DFT results

orthorhombic Y$_2$NiPdSn [Imm2]; r²SCAN; mean atomic volume: 21 Å3/atom
monoclinic NaLiPb$_2$S$_3$ [Cm]; PBEsol (remark: doubtful); hole effective mass (harmonic mean over directions): 0.365 m_e
tetragonal PICl$_6$ [P$\bar{4}$2$_1$m], at 8 gigapascals; HSE06+D3; mean atomic volume: 23 Å3/atom
rhombohedral In$_2$Ga$_5$P$_6$Sb [R3m], +0.75% biaxial strain parallel to (0001); r²SCAN; strain energy: 1.201 meV atom⁻¹; mean in-plane stress σ$_∥$ (positive = tensile): 1.196 GPa
TaWMo2Se8 [P-6m2]; rev-vdW-DF2; theoretical bandgap: 0.0 eV
trigonal Sn$_2$NiF$_6$ [P$\bar{3}$], ferromagnetically ordered; r2SCAN+rVV10; theoretical bandgap: 2.8 eV
rhombohedral LaLuPBi [R3m]; PBEsol; E$_{form}$: -1.2 eV per atom
monoclinic CuHgF$_5$ [C2/m]; PBEsol; a-axis length: 9.958 angstrom; b-axis lattice constant: 3.840 angstrom; length of lattice vector c: 6.411 angstrom; mass density: 6.230 g/cm3; average nearest-neighbor distance ⟨d$_{NN}$⟩: 1.935 angstrom; angle β between the conventional lattice vectors a and c: 128.7 °